With transition-state theory on optB88-vdW//r²SCAN+rVV10, we obtain for the reaction C5H13O3Si* + H2 → C5H14O3Si + H* at a full inhibitor layer of trimethoxy(propyl)silane (bound by Si(nPr)(OMe)3 + H* → SiC5H13O2* + CH4O; 1.8 per nm²) on TiN(111), with a full layer of O in the places of the next N, and H on one O in three (1.62 nm² cell, gas at 10 Pa) (remark: r2SCAN+rVV10 missed its lab check on layers' densities and losses) an Ea(from adsorbed state, 250 °C) in the Arrhenius rate law of 2.59 eV, a log10(k/s⁻¹) from the adsorbed state at 250 °C of -14.4, a log10 of the rate constant of the reverse reaction in s⁻¹ at 250 °C of 1.7, an Arrhenius activation energy for product desorption into the gas phase at 250 °C of 1.37 eV, a log10 of the desorption rate constant of the gaseous product in s⁻¹ at 250 °C of 6.4 and a base-10 logarithm of the reactive sticking coefficient, 250 °C of -26.8.
With transition-state theory on optB88-vdW//r²SCAN+rVV10, we obtain for the reaction MoO2Cl2 → MoO2Cl* + Cl* (with one of the surface's O pulled off it and onto the Mo in the product's settled form) on HfO2 (amorphous, 6.7 surface F per nm²) (1.19 nm² cell, gas at 10 Pa) (remark: r2SCAN+rVV10 missed its lab check on sticking probabilities; includes a rearrangement of the surface; one patch of a glass that a learned potential made; the slab has a lower form) an Ea(from adsorbed state, 250 °C) in the Arrhenius rate law of 0.53 eV, a log10(k/s⁻¹) from the adsorbed state at 250 °C of 7.8 and a log10 of the one-way (forward) rate per site in s⁻¹ at 250 °C, with no reverse reaction of 4.2.
Calculations on the reaction ZrCp(NMe2)3 → C11H22N3Zr* + H* (by C-H scission; ZrCp(NMe2)3 = (cyclopentadienyl)tris(dimethylamido)zirconium) at a full inhibitor layer of aniline (bound by aniline → C6H6N* + ½ H2; 2.7 per nm²), less one molecule per cell, on bare tungsten(110) (1.48 nm² cell, gas at 10 Pa) with transition-state theory on rev-vdW-DF2//r²SCAN+rVV10 (remark: not checked against measurements; with estimated vibrations) yield an Ea(from adsorbed state, 250 °C) in the Arrhenius rate law of 0.77 eV, a log10(k/s⁻¹) from the adsorbed state at 250 °C of 5.7, a log10 of the rate constant of the reverse reaction in s⁻¹ at 250 °C of 4.3 and a base-10 logarithm of the reactive sticking coefficient, 250 °C of -3.7.
Calculations on the reaction Mo(NMe2)3* + H2 → MoH(NMe2)2* + HNMe2 on methylated amorphous SiO2 (a model of SiOCH), with 2.8 Si-CH3 and 1.4 OH per nm², carrying the product of O-H* + Mo(NMe2)4 → O-Mo(NMe2)3* + HNMe2 (1.45 nm² cell, gas at 10 Pa) with transition-state theory on optB88-vdW//r²SCAN+rVV10 (remark: not checked against measurements; a bond of the adsorbed molecule is much longer than in the gas; one patch of a glass that a learned potential made; the reference surface isn't in its lowest form; the reference surface relaxed to a lower form; the slab may have a lower form) yield an Ea(from adsorbed state, 250 °C) in the Arrhenius rate law of 1.22 eV and a log10(k/s⁻¹) from the adsorbed state at 250 °C of 1.1.
Calculations on the reaction Ru(EtCp)(NC4H4) → C11H12NRu* + H* (by C-H scission; Ru(EtCp)(NC4H4) = (ethylcyclopentadienyl)(pyrrolyl)ruthenium) at a full inhibitor layer of butanethiol (bound by BuSH → C4H9S* + ½ H2; 6.1 per nm²), less one molecule per cell, on bare copper(111) (1.48 nm² cell, gas at 10 Pa) with transition-state theory on optB88-vdW//r²SCAN+rVV10 (remark: not checked against measurements; with estimated vibrations) yield an Ea(from adsorbed state, 250 °C) in the Arrhenius rate law of 3.01 eV, a log10(k/s⁻¹) from the adsorbed state at 250 °C of -15.4, a log10 of the rate constant of the reverse reaction in s⁻¹ at 250 °C of 8.7 and a base-10 logarithm of the reactive sticking coefficient, 250 °C of -26.2.
With transition-state theory on optB88-vdW//r²SCAN+rVV10, we obtain for the reaction Ru(EtCp)2 → C14H17Ru* + H* (by C-H scission; Ru(EtCp)2 = bis(ethylcyclopentadienyl)ruthenium) at a full inhibitor layer of phenylphosphonic acid (bound by PhPO3H2 → PC6H6O3* + ½ H2; 1.9 per nm²) on bare ruthenium(0001) (1.57 nm² cell, gas at 10 Pa) (remark: not checked against measurements; with estimated vibrations) an Ea(from adsorbed state, 250 °C) in the Arrhenius rate law of 1.75 eV, a log10(k/s⁻¹) from the adsorbed state at 250 °C of -4.0, a log10 of the rate constant of the reverse reaction in s⁻¹ at 250 °C of 10.7 and a base-10 logarithm of the reactive sticking coefficient, 250 °C of -11.3.